Calculated properties

With r2SCAN on HSE06 geometries, we obtain for the H interstitial paired with a N atom occupying a P lattice site (H_i–N_P) in gallium phosphide (charge 0, spin 1/2, about C3v symmetry, nucleus: Ga with 1 H at 2.12 Å and 3 P at 2.33 Å, with the most spin) a net spin on the atom (in its Voronoi cell) of 0.306 electrons.
Calculations on Li on Zn's site next to W on In's site in InGaZnO4 (space group P2/m) (Ga and Zn ordered in rows, charge +1, spin 1/2, on the In site with 6 O at a mean 2.19 Å, about C1 symmetry, nucleus: W with 6 O at 1.85 to 2.08 Å, part of the defect and with the most spin) with r2SCAN on HSE06 geometries (remark: sensitive to the k-mesh) yield a net spin on the atom (in its Voronoi cell) of 0.742 electrons.
Calculations on a Sn atom occupying a Hf lattice site paired with a Nb atom occupying a Hf lattice site (SnHf–NbHf) in m-hafnia (charge 0, spin 1/2, about C1 symmetry, nucleus: Sn with 7 O at 2.03 to 2.36 Å, part of the defect, 3.4 Å from the atom with the most spin) with DD-PBE0 on HSE06 geometries yield a net spin on the atom (in its Voronoi cell) of 0.020 electrons.
Calculations on Be on Si's site next to Ti on Si's site in 4H-SiC (space group P63mc) (4H polytype, charge 0, spin 1, on the hexagonal site of Si and the quasi-cubic site of Si, about Cs symmetry, nucleus: Ti with 4 C at 1.99 to 2.06 Å, part of the defect, 4.33 Å from the atom with the most spin) with HSE06 yield a net spin on the atom (in its Voronoi cell) of 0.101 electrons, a net s spin on the atom (in its PAW sphere) of 0.003 electrons, a net p spin on the atom (in its PAW sphere) of 0.011 electrons and a net d spin on the atom (in its PAW sphere) of 0.093 electrons.
With PBEsol on HSE06 geometries, we obtain for a Ru atom occupying a Zr lattice site (RuZr) in monoclinic zirconium dioxide (space group P21/c) (charge 0, spin 1, about C1 symmetry, nucleus: Zr with 7 O at 2.06 to 2.30 Å, 3.34 Å from the atom with the most spin) a net spin on the atom (in its Voronoi cell) of 0.003 electrons.
With DD-PBE0 on HSE06 geometries, we obtain for the Ni interstitial paired with a substitutional B dopant (Ni_i–B_Si) in silicon (charge 0, spin 1/2, about Cs symmetry, nucleus: Si with 4 Si at 2.36 to 2.40 Å and 1 Ni at 2.77 Å, 2.77 Å from the atom with the most spin) (remark: another electronic state than HSE06's) a net spin on the atom (in its Voronoi cell) of 0.009 electrons.
With r2SCAN on HSE06 geometries, we obtain for a Ge vacancy paired with a substitutional S dopant (VGe–SGe) in germanium (at the measured lattice, charge +1, spin 1/2, about Cs symmetry, nucleus: Ge with 4 Ge at 2.45 to 2.46 Å, 4.16 Å from the atom with the most spin) (remark: probably depends on the cell's size; sensitive to the k-mesh) a net spin on the atom (in its Voronoi cell) of 0.034 electrons.
Calculations on the Na interstitial paired with a S atom occupying an O lattice site (Na_i–S_O) in alpha-quartz silica (space group P3221) (charge 0, spin 1/2, about C1 symmetry, nucleus: Si with 3 O at 1.69 to 1.73 Å and 1 S at 2.24 Å, with the most spin) with DD-PBE0 on HSE06 geometries yield a net spin on the atom (in its Voronoi cell) of 0.616 electrons.
With DD-PBE0 on HSE06 geometries, we obtain for Os on Ti's site in rutile TiO2 (space group P42/mnm) (charge -1, spin 1/2, about C2h symmetry, nucleus: Ti with 6 O at 1.87 to 2.05 Å, 2.84 Å from the atom with the most spin, mean of 2 alike) a net spin on the atom (in its Voronoi cell) of -0.007 electrons.
Calculations on a F atom occupying an O lattice site paired with an Al atom occupying a Hf lattice site (FO–AlHf) in ordered Hf0.5Zr0.5O2 (space group Pc) (polar orthorhombic phase, Hf and Zr in alternate (001) planes, charge -1, spin 1/2, on the O site with 2 Hf and 1 Zr at a mean 2.11 Å, about C1 symmetry, nucleus: Zr with 7 O at 2.04 to 2.30 Å, 3.55 Å from the atom with the most spin) with PBEsol on HSE06 geometries yield a net spin on the atom (in its Voronoi cell) of 0.008 electrons.
Calculations on an Y atom occupying a Hf lattice site paired with a P atom occupying a Si lattice site (YHf–PSi) in hafnon (hafnium silicate) (charge +1, spin 1/2, about Cs symmetry, nucleus: Hf with 8 O at 2.05 to 2.27 Å, 2.25 Å from the atom with the most spin) with DD-PBE0 on HSE06 geometries yield a net spin on the atom (in its Voronoi cell) of -0.009 electrons.
With r2SCAN on HSE06 geometries, we obtain for an O self-interstitial paired with a Zr atom occupying a La lattice site (O_i–Zr_La) in A-type lanthana (charge +2, spin 1/2, about C1 symmetry, nucleus: La with 7 O at 2.34 to 2.74 Å, 4.76 Å from the atom with the most spin) a net spin on the atom (in its Voronoi cell) of 0.003 electrons.
With r2SCAN on HSE06 geometries, we obtain for Fe on Ga's site next to Zn on Ga's site in wurtzite GaN (space group P63mc) (charge -1, spin 5/2, about Cs symmetry, nucleus: N with 2 Ga at 1.91 Å, 1 Fe at 1.92 Å and 1 Zn at 2.03 Å, 1.92 Å from the atom with the most spin) a net spin on the atom (in its Voronoi cell) of 0.228 electrons.
Calculations on a Ni atom occupying a Si lattice site (NiSi) in zinc-blende Si0.5Ge0.5 (an ordered alloy, charge -2, spin 1, about C3v symmetry, nucleus: Si with 4 Ge at 2.38 to 2.41 Å, 4.02 Å from the atom with the most spin, mean of 3 alike) with r2SCAN on HSE06 geometries yield a net spin on the atom (in its Voronoi cell) of 0.002 electrons.